[LAK on r²SCAN geometries] a-InGaZnO (In:Ga:Zn = 2:3:1), Ga atom (bonded to 4 O; 3.95 Å from the defect) at interstitial H (charge -1; as H on metal; nearest metals Zn at 1.6 Å, Ga at 1.7 Å, Ga at 3.2 Å, Ga at 3.5 Å and Zn at 3.6 Å) (remark: such values missed their lab check; a learned potential made the glass; usually not the lowest form at this charge): quadrupole interaction constant C_Q of the ⁷¹Ga nucleus = 17.6 MHz
[DFT (r2SCAN)] non-crystalline Ga-Zn oxide of metal composition Ga:Zn = 1:1, Ga atom (bonded to 4 O; 3.18 Å from the defect) at an O vacancy holding one H (charge -1; as H on metal; the missing O was bonded to 2 Ga and 1 Zn; nearest metals Ga at 1.4 Å, Ga at 2.0 Å, Zn at 2.0 Å, Ga at 3.3 Å and Ga at 3.5 Å) (remark: such values missed their lab check; a learned potential made the glass; metals trap two of the electrons; includes a lasting rearrangement of the glass): quadrupole interaction constant C_Q of the ⁷¹Ga nucleus = 15.2 MHz, electric field gradient asymmetry parameter = 0.23
[HSE06 on r²SCAN geometries] non-crystalline In-Ga oxide of metal composition In:Ga = 1:5, Ga atom (with a share of the trapped electrons; neighbours O at 1.87 and 1.92 Å; H at 1.69 Å; nearest metal Ga at 2.47 Å; 1.69 Å from the defect) at an O vacancy with one H 2.8 Å away (charge -1; as H on metal; the missing O was bonded to 3 Ga; the metals nearest to the vacant site are Ga at 1.5 Å, Ga at 1.7 Å, Ga at 2.2 Å, Ga at 3.2 Å and Ga at 3.3 Å) (remark: such values missed their lab check; a learned potential made the glass; metals trap two of the electrons, and in HSE06 such forms are almost never as stable as charge +1): quadrupole interaction constant C_Q of the ⁷¹Ga nucleus = -21.6 MHz, electric field gradient asymmetry parameter = 0.77
[LAK on r²SCAN geometries] non-crystalline In-Ga oxide of metal composition In:Ga = 1:2, Ga atom (bonded to 4 O; 3.13 Å from the defect) at an O vacancy (charge 0; the missing O was bonded to 3 Ga; nearest metals Ga at 1.6 Å, Ga at 1.7 Å, Ga at 2.3 Å, Ga at 2.9 Å and Ga at 3.1 Å) (remark: such values missed their lab check; a learned potential made the glass): quadrupole interaction constant C_Q of the ⁷¹Ga nucleus = 20.0 MHz
[DFT (r2SCAN)] a-Ga2O3, Ga atom (bonded to 5 O; 3.67 Å from the defect) at an O vacancy (charge +2; the missing O was bonded to 3 Ga; nearest metals Ga at 1.4 Å, Ga at 2.0 Å, Ga at 2.3 Å, Ga at 2.7 Å and Ga at 3.3 Å) (remark: such values missed their lab check; a learned potential made the glass): quadrupole interaction constant C_Q of the ⁷¹Ga nucleus = 17.9 MHz, electric field gradient asymmetry parameter = 0.49
[LAK on r²SCAN geometries] non-crystalline Ga-Zn oxide of metal composition Ga:Zn = 2:1, Ga atom (bonded to 4 O at 1.80 to 1.89 Å), non-defective cell, melt-quench realization 6 (remark: such values missed their lab check; a learned potential made the glass): quadrupole interaction constant C_Q of the ⁷¹Ga nucleus = 22.1 MHz
[DFT (r2SCAN)] non-crystalline Ga-Zn oxide of metal composition Ga:Zn = 5:1, Ga atom (neighbours O at 1.82, 1.82 and 1.89 Å; H at 1.58 Å; nearest metal Ga at 3.12 Å; 1.58 Å from the defect) at an O vacancy holding two H (charge +2; as one H on metal and a hydroxyl; the missing O was bonded to 3 Ga; nearest metals Ga at 1.8 Å, Ga at 2.0 Å, Ga at 2.2 Å, Ga at 3.1 Å and Zn at 3.6 Å) (remark: such values missed their lab check; a learned potential made the glass): quadrupole interaction constant C_Q of the ⁷¹Ga nucleus = 14.0 MHz, electric field gradient asymmetry parameter = 0.34
[DFT (r2SCAN)] non-crystalline In-Ga oxide of metal composition In:Ga = 1:1, Ga atom (bonded to 4 O; 3.64 Å from the defect) at interstitial H (charge -1; as H on metal; nearest metals Ga at 1.7 Å, In at 1.8 Å, Ga at 2.7 Å, In at 3.1 Å and Ga at 3.3 Å) (remark: such values missed their lab check; a learned potential made the glass; usually not the lowest form at this charge; includes a lasting rearrangement of the glass; the sign means little, as η is near 1): quadrupole interaction constant C_Q of the ⁷¹Ga nucleus = -21.1 MHz, electric field gradient asymmetry parameter = 0.90
[HSE06 on r²SCAN geometries] amorphous InGaZnO4 generated with a cooling rate of 270 K/ps, Ga atom (bonded to 4 O and 1 H; to 4 O without the defect; 1.80 Å from the defect) at an O vacancy with one H 4.0 Å away (charge +1; as H on metal; the missing O was bonded to 1 In and 2 Zn; the metals nearest to the vacant site are Zn at 1.8 Å, In at 2.2 Å, Zn at 2.3 Å, In at 2.8 Å and Ga at 3.1 Å) (remark: such values missed their lab check; a learned potential made the glass; includes a lasting rearrangement of the glass): quadrupole interaction constant C_Q of the ⁷¹Ga nucleus = -22.6 MHz
[r²SCAN with semicore states] a-InGaZnO (In:Ga:Zn = 1:4:1), Ga atom (bonded to 4 O at 1.82 to 1.88 Å) (the higher in coupling of 2 such), non-defective cell, melt-quench realization 7 (remark: such values missed their lab check; a learned potential made the glass): quadrupole interaction constant C_Q of the ⁷¹Ga nucleus = 18.8 MHz
[r²SCAN with semicore states] non-crystalline In-Ga oxide of metal composition In:Ga = 3:1, Ga atom (bonded to 4 O at 1.82 to 1.89 Å) (the lower in coupling of 2 such), non-defective cell, melt-quench realization 6 (remark: such values missed their lab check; a learned potential made the glass): quadrupole interaction constant C_Q of the ⁷¹Ga nucleus = 14.3 MHz
[HSE06 on r²SCAN geometries] non-crystalline In-Ga oxide of metal composition In:Ga = 2:1, Ga atom (bonded to 4 O; 3.27 Å from the defect) at an O vacancy holding one H (charge -1; as H on metal; the missing O was bonded to 3 In and 1 Ga; nearest metals In at 1.9 Å, Ga at 2.1 Å, In at 2.1 Å, In at 2.6 Å and In at 3.3 Å) (remark: such values missed their lab check; a learned potential made the glass; the structure isn't a minimum in HSE06; it may ionize in a larger cell; metals trap two of the electrons, and in HSE06 such forms are almost never as stable as charge +1): quadrupole interaction constant C_Q of the ⁷¹Ga nucleus = 16.1 MHz
[HSE06 on r²SCAN geometries] non-crystalline Ga-Zn oxide of metal composition Ga:Zn = 1:2, Ga atom (bonded to 4 O; 3.05 Å from the defect) at an O vacancy with one H 3.9 Å away (charge -1; as H on metal; the missing O was bonded to 1 Ga and 3 Zn; the metals nearest to the vacant site are Zn at 1.5 Å, Zn at 1.6 Å, Zn at 1.8 Å, Zn at 2.0 Å and Zn at 3.3 Å) (remark: such values missed their lab check; a learned potential made the glass; metals trap two of the electrons, and in HSE06 such forms are almost never as stable as charge +1): quadrupole interaction constant C_Q of the ⁷¹Ga nucleus = 18.1 MHz
[HSE06 on r²SCAN geometries] non-crystalline Ga-Zn oxide of metal composition Ga:Zn = 1:5, Ga atom (bonded to 4 O; 3.20 Å from the defect) at interstitial H (charge +1; as a hydroxyl; nearest metals Ga at 2.4 Å, Zn at 2.4 Å, Zn at 2.5 Å, Ga at 2.6 Å and Zn at 2.7 Å) (remark: such values missed their lab check; a learned potential made the glass): quadrupole interaction constant C_Q of the ⁷¹Ga nucleus = -14.9 MHz